Crystal  System  Method  Remark  Result
low-density amorphous InGaZnO4 (5.53 g/cm³)  O atom (bonded to 1 In, 1 Ga and 1 Zn; 1.64 Å from the defect) at interstitial H (charge +1; as a hydroxyl; nearest metals Ga at 2.3 Å, Zn at 2.3 Å, Zn at 2.7 Å, Ga at 2.8 Å and In at 3.0 Å)  LAK on r²SCAN geometries  such values missed their lab check; a learned potential made the glass  ¹⁷O C_Q 3.55 MHz
amorphous oxide with a metal composition of In:Ga:Zn = 1:2:1  O atom (bonded to 2 Ga and 1 Zn; 2.77 Å from the defect) at interstitial H (charge -1; as a hydroxyl; nearest metals Zn at 2.3 Å, Ga at 2.6 Å, In at 2.7 Å, In at 2.7 Å and In at 2.8 Å)  LAK on r²SCAN geometries  such values missed their lab check; a learned potential made the glass; metals trap two of the electrons, and in HSE06 such forms are almost never as stable as charge +1; includes a lasting rearrangement of the glass  ¹⁷O C_Q 4.70 MHz
amorphous oxide of In and Zn in the atomic ratio 1:2  O atom (bonded to 2 In and 2 Zn; 3.70 Å from the defect) at an O vacancy with one H 4.2 Å away (charge -1; as H on metal; the missing O was bonded to 2 In and 2 Zn; the metals nearest to the vacant site are In at 1.6 Å, Zn at 2.0 Å, Zn at 2.5 Å, In at 3.1 Å and Zn at 3.3 Å)  r2SCAN  such values missed their lab check; a learned potential made the glass; it may ionize in a larger cell; metals trap two of the electrons, and in HSE06 such forms are almost never as stable as charge +1  ¹⁷O C_Q 2.21 MHz; electric field gradient asymmetry parameter 0.82
amorphous In-Ga-Zn oxide (In:Ga:Zn = 4:1:1)  O atom (bonded to 4 In; 3.26 Å from the defect) at interstitial H (charge -1; as H on metal; nearest metals In at 1.8 Å, Zn at 2.0 Å, In at 2.6 Å, Ga at 3.0 Å and Ga at 3.2 Å)  LAK on r²SCAN geometries  such values missed their lab check; a learned potential made the glass; usually not the lowest form at this charge; the sign means little, as η is near 1  ¹⁷O C_Q 1.84 MHz